DFT results

VGaF3 (Pm-3m, No. 221), (001) biaxial strain, ε_∥ = +2%, ε_⊥ = 0 by r2SCAN+rVV10 → highest spin magnetic moment among all atomic sites 2.372 Bohr magnetons, strain energy 7.003 meV/atom, avg. in-plane stress (+ = tension) 3.862 GPa
MnNiS2O8 (P-3m1, No. 164) by HSE → net magnetization 0.58 μB per atom
La2FeScSe6 (Fm-3m, No. 225), keeping the La2FeAlSe6 lattice by GGA-PBEsol → density of electronic states g(E) within roughly 0.2 eV on either side of the Fermi level 0.567 states/eV per atom, degree of spin polarisation around E_F -81.86 %
Ca2CuO3 (Immm, No. 71) by HSE → density of electronic states g(E) within roughly 0.2 eV on either side of the Fermi level 0.087 states/eV per atom
SiTe2 (Pa-3, No. 205) by LDA+SOC → V/N 25.0 Å^3/atom
ordered AlP0.5As0.5 (Pmn2_1, No. 31), uniaxial strain ∥ [010]: -1.2% by PBEsol+D3(BJ) → reciprocal of the direction-averaged inverse hole effective mass 0.375 m_0
ordered Sn0.1Si0.4Ge0.5 (Imm2, No. 44) by GFN1-xTB (tight binding) (remark: doubtful: the gap is so narrow that the bands may be crossed or inverted) → calculated E_g 0.12 eV
inverse spinel Mg2TiO4 (Imma), -3% biaxial strain in the (010) plane by rigid-ion Morse (force field) → strain energy 18.73 meV/atom, avg. in-plane stress (+ = tension) -9.350 GPa